First-principles data

We ran PBEsol on the neutral point defect Al(i) in Al6IrLa in P4/mmm (relative to the pure elements, supercell of 32 atoms) and found that its formation energy is 0.49 eV.
We ran PET-OMat-S (machine-learned potential) on NiCuCo3 in Cm and found that its shear modulus (Hill average) is 80.99 GPa, its Young's modulus (Hill average) is 211.4 GPa, its highest zone-centre vibration of the computed cell is 261.9 cm⁻¹, its energy of mixing from Co4Ni and Cu4Ni in the I4/m structure is 68.45 meV/atom, its Poisson's ratio (Hill average) is 0.305 and its longitudinal speed of sound in a polycrystal is 5.661 km/s.
When As4Se3SBr4 in Cm is calculated with PET-OMat-S+D3(BJ) (machine-learned potential), the formation energy is -0.42 eV per atom.
When a neutral Ti vacancy (next to 4 Ni, 6 Si and 2 Ti) in HfTi3Ni3Si5 in Pm (24-atom cell) is calculated with r2SCAN, the density of states within about 0.4 eV of the Fermi level is 0.578 states/eV per atom.
We ran PBEsol on Au6InSb in P-6m2 and found that its density is 15.98 g/cm³, its mean distance to the nearest neighbour is 2.922 Å, its lattice constant a is 6.004 Å, its lattice constant c is 4.722 Å and its mean distance from Au to its 12 nearest neighbours is 2.963 Å.
When CuAu2Ta(110) surface in P4mm (4.1 Å slab) is calculated with PBEsol, the density of states within about 0.2 eV of the Fermi level is 0.809 states/eV per atom.
When P substituting for O (site 1 of 6) in CoI2O6 in P21 (1 in 24) is calculated with MS0, the net spin moment of the cell is 13 μB and the largest spin moment on one atom is 2.708 μB.
We ran HSEsol on KHSe3(001) surface in P-1 (18.9 Å slab) and found that its ionization potential is 5.43 eV.